adsorbate-free buckled-dimer Si(100)-p(2×2) surface, one impact of a neutral 25 eV F atom, incidence: normal, impact parameters: 1.79 Å (first-layer Si) and 0.84 Å (Si, 1.4 Å deep), slab temperature: 0 K, depth origin: topmost host atom, positive downward / r2SCAN molecular dynamics (remark: one trajectory, not a mean) / ΔPE at 22.6 fs 5.20 eV / ΔPE at 24 fs 3.39 eV / ΔPE at 62.9 fs 6.40 eV / ΔPE at 183.7 fs 15.48 eV / ΔPE at 401.8 fs 9.78 eV / ΔPE at 560.2 fs 6.20 eV
α-Al2O3(0001) originally bare, then O → 2 Cl substitution at 5.1 per nm², recoil ejection of AlCl2 from the surface, one run with AlCl2 recoiling as a unit at an initial 4.294 eV along the outward normal, bound to the surface by 2 Al–Cl bonds, its Al starting 1.59 Å below the uppermost atom, 1.37 nm² supercell at 0 K / r2SCAN molecular dynamics (remark: may be off, as the trajectory didn't conserve energy well) / ΔPE at 20.04 fs 0.81 eV / ΔPE at 41.04 fs 1.67 eV / ΔPE at 74.04 fs 2.25 eV
α-cristobalite SiO2(101) slab bearing 4.9 fluorine atoms per square nanometer, recoil ejection of SiF from the surface, kick 50° from the outward normal at a random open azimuth to the group SiF as a whole, which has 3 Si-O bonds to the surface and whose Si lies 1.45 Å below the highest atom, 1.63 nm² cell at 0 K, one trajectory after a recoil of 29.55 eV / r2SCAN molecular dynamics / ΔPE at 7.44 fs 5.55 eV / ΔPE at 17.27 fs 12.05 eV / ΔPE at 28.75 fs 14.34 eV / ΔPE at 40.65 fs 14.92 eV / ΔPE at 55.91 fs 16.79 eV / ΔPE at 71.71 fs 18.49 eV
initially bare W(110), after adding 14.2 F per nm², one impact of a neutral 25 eV Ar atom, incident along the normal, on a line that passes 1.68 Å from F 1.6 Å above the top and 1.37 Å from F 1.3 Å above the top, slab at 0 K, depths below the host's highest atom, negative above it / r2SCAN molecular dynamics (remark: one trajectory, not a mean) / ΔPE at 44.2 fs 14.95 eV / ΔPE at 63.5 fs 11.39 eV / ΔPE at 77.5 fs 11.99 eV / ΔPE at 90.9 fs 13.48 eV / ΔPE at 103.8 fs 13.39 eV / ΔPE at 116.7 fs 13.34 eV
fluorinated monoclinic HfO2(-111), with 18.3 F per nm², then modified (O replaced by 2 F: 2.3 per nm²), recoil ejection of HfF from the surface, 11.92 eV recoil of HfF as a whole along the outward surface normal, with 4 Hf-F and 1 Hf-O bonds to the surface and Hf 2.01 Å below the highest atom, 1.31 nm² cell, 0 K, single trajectory / r2SCAN molecular dynamics / ΔPE at 215.53 fs 9.43 eV
bare (100)-oriented TiN surface, one impact of a neutral 50 eV Ar atom, incident at 75° from the normal, on a line that passes 1.63 Å from N at the top and 1.45 Å from Ti 0.2 Å below the top, slab at 0 K, depths below the host's highest atom, negative above it / r2SCAN molecular dynamics (remark: one trajectory, not a mean) / ΔPE at 152 fs 2.17 eV / ΔPE at 193.5 fs 2.21 eV
F/Al(111) at a coverage of 29.0 atoms/nm², recoil ejection of Al from the surface, kick along the outward normal to the Al atom, which has 6 Al-F and 3 Al-Al bonds to the surface and lies 0.98 Å below the highest atom, 0.83 nm² cell at 0 K, one trajectory after a recoil of 22.91 eV / r2SCAN molecular dynamics / ΔPE at 35.24 fs 11.89 eV / ΔPE at 41.44 fs 13.29 eV / ΔPE at 49.55 fs 14.63 eV / ΔPE at 56.92 fs 14.97 eV / ΔPE at 66.52 fs 16.18 eV
H/Si0.5Ge0.5(100)-(2×1) at a coverage of 1 H per dimer atom, recoil ejection of Ge from the surface, outward kick perpendicular to the surface on the Ge atom (3 Ge-Ge plus 1 Ge-Si surface bonds, 2.66 Å below the top atom), 1.22 nm² supercell at 0 K, one trajectory after 11.21 eV recoil / r2SCAN molecular dynamics / ΔPE at 9.7 fs 1.21 eV / ΔPE at 20.75 fs 2.80 eV / ΔPE at 32.67 fs 3.42 eV / ΔPE at 43.49 fs 3.91 eV / ΔPE at 56.69 fs 4.66 eV / ΔPE at 72.09 fs 5.55 eV
reconstructed, unterminated β-Si3N4(0001) slab, one impact of a neutral 25 eV Ar atom, incidence ⊥ surface, N 1.78 Å off the incident axis at depth 0.8 Å, Si 0.46 Å off it at depth 1.9 Å, slab T = 0 K, depth from the top host atom (+ below, − above) / r2SCAN molecular dynamics (remark: one trajectory, not a mean) / ΔPE at 171 fs 6.97 eV
H/Cu(111) at a coverage of 4.6 atoms/nm², recoil ejection of CuH from the surface, outward normal recoil on the CuH moiety as a whole, bridging ligands shared with neighbours included, surface coordination 9 Cu-Cu/1 Cu-H/2 H-Cu, Cu 0.91 Å down from the highest atom, 0.66 nm² surface cell, 0 K, 5.276 eV, one trajectory / r2SCAN molecular dynamics / ΔPE at 13.99 fs 0.28 eV / ΔPE at 27.17 fs 0.78 eV / ΔPE at 40.34 fs 1.45 eV / ΔPE at 57.94 fs 2.44 eV / ΔPE at 75.54 fs 3.40 eV / ΔPE at 102.15 fs 4.20 eV